optB88-vdW//rev-vdW-DF2 gives Al(C2H5)2(hfac) adsorbed on Al-terminated θ-CuAl2(001) (hfac: hexafluoroacetylacetonate) (remark: the same calculation in rev-vdW-DF2 missed its lab check) an E$_{ad}$ (negative = bound) of -2.82 eV and a ΔE$_{form}$, energy zero set by solid Al and CH$_{4}$, H$_{2}$O, HF and H$_{2}$ gases of 7.36 eV.

r2SCAN+rVV10 gives SiCl4 adsorbed on fluorinated monoclinic HfO2(001), with 7.6 bridging F per nm² (coverage 0.95 per nm², intact) (remark: not checked against measurements; one of several forms of this termination; the surface is metastable, as it has a lower form; at best metastable, as a reacted form is lower in r2SCAN+rVV10) an energy of adsorption, negative when adsorption is favorable of -0.57 eV.

rev-vdW-DF2//r2SCAN+rVV10 predicts that CO adsorbed on Si0.5Ge0.5(100)-(2×1), with one Cl on each dimer atom (coverage 0.82 per nm², intact) (remark: not checked against measurements; one random arrangement of the alloy) has an energy of adsorption, negative when adsorption is favorable of -0.09 eV.

RPA+rSE@PBEsol//r2SCAN+rVV10 predicts that RuO$_{4}$ adsorbed on hydroxylated anatase TiO$_{2}$(001) with 4.7 × 10¹⁴ terminal OH per cm² (coverage 0.78 per nm², intact) (remark: not checked against measurements; the real surface's reconstruction is left out) has an energy of adsorption, negative when adsorption is favorable of -0.57 eV.

ωB97M-V//r2SCAN+rVV10 predicts that Ta(NMe2)5 adsorbed on amorphous Al2O3 with 7.2 OH per nm² (coverage 0.45 per nm², intact) (remark: not checked against measurements; partly dissociated, with a bond stretched by over 18%; one small patch, and a learned potential made the glass; the surface is metastable, as it has a lower form; at best metastable, as a reacted form is lower in r2SCAN+rVV10; a bond of the surface opens) has an energy of adsorption, negative when adsorption is favorable of -1.78 eV.

ωB97M-V//r2SCAN+rVV10 gives W(CO)$_{6}$ adsorbed on clean Si(100)-(2×2), primitive cell, buckled dimers (coverage 0.85 per nm², intact) (remark: the same calculation in r2SCAN+rVV10 missed its lab check; at best metastable, as a reacted form is lower in r2SCAN+rVV10) an energy of adsorption, negative when adsorption is favorable of -0.85 eV.

rev-vdW-DF2 predicts that CH3OH adsorbed on Ir(211) (remark: this method missed its lab check) has an E$_{ad}$ (negative = bound) of -0.92 eV and a ΔE$_{f}$ (vs. CH$_{4}$(g), H$_{2}$O(g), H$_{2}$(g)) of 0.26 eV.

rev-vdW-DF2 predicts that HfCl$_{4}$ adsorbed on the bare (110) facet of W (coverage 0.88 per nm², intact) (remark: the same calculation in r2SCAN+rVV10 missed its lab check) has an energy of adsorption, negative when adsorption is favorable of -2.78 eV.

rev-vdW-DF2 predicts that Mo(N(CH3)2)4 adsorbed on Si-terminated hexagonal MoSi2(10-11) (remark: this method missed its lab check) has an E$_{ad}$ (negative = bound) of -2.50 eV and a formation energy referenced to solid Mo and gas-phase CH$_{4}$, NH$_{3}$ and H$_{2}$ of 6.70 eV.

rev-vdW-DF2//r2SCAN+rVV10 gives the MoCl$_{5}$/Cu$_{2}$O(111) adsorption system with a bare substrate (coverage 0.81 per nm², intact) (remark: not checked against measurements; partly dissociated, with a bond stretched by over 18%; the gap nearly closes, so it's sensitive to the cell and method; distant slab atoms move, so it may depend on the cell's size; the surface is metastable, as it has a lower form; at best metastable, as a reacted form is lower in r2SCAN+rVV10) an energy of adsorption, negative when adsorption is favorable of -3.92 eV.

HSE06-D3//r2SCAN+rVV10 gives the H$_{2}$O/GaAs(110) adsorption system with a bare substrate (coverage 0.74 per nm², intact) (remark: the same calculation in r2SCAN+rVV10 missed its lab check) an energy of adsorption, negative when adsorption is favorable of -0.92 eV.

optB88-vdW//rev-vdW-DF2 predicts that MoCl$_{4}$(ads) on O-precovered Mo(110) with an O areal density of 10.7 × 10^14 cm⁻² (1.12 nm² cell) (remark: the same calculation in rev-vdW-DF2 missed its lab check on clean surfaces; it may split as it lands; a ligand has nearly left the adsorbed molecule; the layer has a lower arrangement that the search missed) has an E$_{ad}$ (negative = bound) of -2.70 eV.